| Compound | Symmetry | Case | Theory | Remark | Defect formation energy [eV] |
|---|---|---|---|---|---|
| rhombohedral Ba2Pd6SiP | R-3m | neutral Pd vacancy, 30-atom host supercell, chemical potentials taken from the elemental phases | SevenNet-0 (machine-learned potential) | - | 1.1 |
| monoclinic Cd3HgSe4 | Pm | neutral Se vacancy (site 3 of 4), 32-atom host supercell, chemical potentials taken from the elemental phases | r2SCAN+D4 | doubtful: it includes the strain energy of another functional's geometry | 2.1 |
| monoclinic CsGaSe2 | C2 | neutral Ga vacancy (site 2 of 2), 32-atom host supercell, chemical potentials taken from the elemental phases | AM05 | doubtful: it includes the strain energy of another functional's geometry | 3.8 |
| triclinic SrPt5Sb | P-1 | neutral Sb antisite on the Pt site (site 2 of 5), 42-atom host supercell, chemical potentials taken from the elemental phases | DFT (LDA) | doubtful: it includes the strain energy of another functional's geometry | 0.3 |
| PtCu3Zn4 | Pmma | neutral Zn-on-Pt antisite, 32-atom cell, from the pure elements | DFT-PBEsol | - | 1.1 |
| Au2AgCuIn2 | P-4m2 | neutral Au-on-Ag antisite, 24-atom cell, from the pure elements | DFT-HSE06 | doubtful: it includes the strain energy of another functional's geometry | -0.2 |
| triclinic Ta2Mo2C3 | P-1 | neutral Ta vacancy, 28-atom host supercell, chemical potentials taken from the elemental phases | DFT-HSE06 | doubtful: it includes the strain energy of another functional's geometry | 4.0 |
| hexagonal Ca2La3Sn3 | P6_3/mcm | neutral Ca vacancy, 32-atom host supercell, chemical potentials taken from the elemental phases | DFT-HSE06 | doubtful: it includes the strain energy of another functional's geometry | 1.6 |